Simulation summary

When an In atom (bonded to 5 O; 2.86 Å from the defect) at an O vacancy holding two H (charge +2; as one H on metal and a hydroxyl; the missing O was bonded to 2 In, 1 Ga and 1 Zn; nearest metals Ga at 1.7 Å, Zn at 2.0 Å, In at 2.6 Å, In at 2.9 Å and Ga at 3.1 Å) in amorphous InGaZnO4 of low density (5.53 g/cm³) is calculated with r2SCAN meta-GGA (remark: not checked against measurements; a learned potential made the glass; without the cell's charged background, about 0.2 eV higher per unit of positive charge; with the core hole its sign may differ), the initial-state In 1s core-level binding energy shift relative to the In average in the defect-free film is 0.26 eV and the In 1s BE shift (initial state only, same atom, defective minus pristine) is 0.29 eV.